[r2SCAN] monoclinic Tl2Cr2AsS6 (No. 12): mean Bader charge (Tl) = 0.64 e, mean Bader charge (Cr) = 1.41 e, mean Bader charge (As) = 1.02 e, mean Bader charge (S) = -0.86 e
[r²SCAN+U+rVV10] orthorhombic RbV4Cl11 (No. 51): mean Bader charge (Rb) = 0.90 e, mean Bader charge (V) = 1.62 e, mean Bader charge (Cl) = -0.67 e
[r2SCAN] monoclinic Pd5Te6 (No. 12): mean Bader charge (Pd) = -0.11 e, mean Bader charge (Te) = 0.09 e
[r2SCAN] tetragonal GdSi2 (No. 141): mean Bader charge (Gd) = 1.48 e, mean Bader charge (Si) = -0.74 e
[r2SCAN] orthorhombic Ca2Pt3Ge5 (No. 36): mean Bader charge (Ca) = 1.38 e, mean Bader charge (Pt) = -1.19 e, mean Bader charge (Ge) = 0.16 e
[r2SCAN] triclinic CrV3Se6 (No. 2): mean Bader charge (Cr) = 1.23 e, mean Bader charge (V) = 1.39 e, mean Bader charge (Se) = -0.90 e
[r2SCAN] monoclinic Ba3Rh2Zn4 (No. 12): mean Bader charge (Ba) = 1.19 e, mean Bader charge (Rh) = -1.18 e, mean Bader charge (Zn) = -0.30 e
[r2SCAN] monoclinic BaPt2Sb2 (No. 12): mean Bader charge (Ba) = 1.32 e, mean Bader charge (Pt) = -0.97 e, mean Bader charge (Sb) = 0.31 e
[r2SCAN] orthorhombic Y3Se2S (No. 71): mean Bader charge (Y) = 1.69 e, mean Bader charge (Se) = -1.62 e, mean Bader charge (S) = -1.83 e
[r2SCAN] Sr3Pt7Ag2 (R-3m): mean Bader charge (Sr) = 1.42 e, mean Bader charge (Pt) = -0.61 e, mean Bader charge (Ag) = 0.00 e
[r2SCAN] tetragonal Hf4GaP (No. 124): mean Bader charge (Hf) = 0.78 e, mean Bader charge (Ga) = -1.47 e, mean Bader charge (P) = -1.67 e
[r2SCAN] hexagonal V3Rh5Pd (No. 193): mean Bader charge (V) = 1.26 e, mean Bader charge (Rh) = -0.65 e, mean Bader charge (Pd) = -0.51 e
[r2SCAN] monoclinic SrPdSi (No. 14): mean Bader charge (Sr) = 1.39 e, mean Bader charge (Pd) = -1.18 e, mean Bader charge (Si) = -0.21 e
[r2SCAN] cubic U4Ru7Ge6 (No. 229): mean Bader charge (U) = 1.53 e, mean Bader charge (Ru) = -0.55 e, mean Bader charge (Ge) = -0.37 e
[r2SCAN] tetragonal TaMn2Ga5 (No. 139): mean Bader charge (Ta) = 0.72 e, mean Bader charge (Mn) = 0.29 e, mean Bader charge (Ga) = -0.26 e
[r2SCAN] Ca2Ni5C3 (P4/mbm): mean Bader charge (Ca) = 1.40 e, mean Bader charge (Ni) = -0.02 e, mean Bader charge (C) = -0.91 e
[r2SCAN] TaNi12Si3 (P4/mmm): mean Bader charge (Ta) = 1.37 e, mean Bader charge (Ni) = -0.22 e, mean Bader charge (Si) = 0.41 e
[r2SCAN] tetragonal Cs2CuF5 (No. 123): mean Bader charge (Cs) = 0.93 e, mean Bader charge (Cu) = 1.73 e, mean Bader charge (F) = -0.72 e
[r2SCAN] rhombohedral GdNi3 (No. 166): mean Bader charge (Gd) = 1.38 e, mean Bader charge (Ni) = -0.46 e
[r²SCAN+rVV10] monoclinic Tl2Bi2US6 (No. 12): mean Bader charge (Tl) = 0.64 e, mean Bader charge (Bi) = 1.37 e, mean Bader charge (U) = 2.10 e, mean Bader charge (S) = -1.02 e
[r²SCAN+rVV10] tetragonal Sr2YPd3Sb4 (No. 115): mean Bader charge (Sr) = 1.43 e, mean Bader charge (Y) = 1.64 e, mean Bader charge (Pd) = -0.76 e, mean Bader charge (Sb) = -0.56 e
[r2SCAN] cubic Sc3BSb (No. 221): mean Bader charge (Sc) = 1.48 e, mean Bader charge (B) = -2.47 e, mean Bader charge (Sb) = -1.97 e
[r²SCAN+rVV10] C12H20MgN2 (P-1): mean Bader charge (N) = -1.46 e, mean Bader charge (H) = 0.01 e, mean Bader charge (Mg) = 1.67 e, mean Bader charge (C) = 0.09 e
[r2SCAN] rhombohedral Zr2AuP (No. 166): mean Bader charge (Zr) = 1.69 e, mean Bader charge (Au) = -1.52 e, mean Bader charge (P) = -1.87 e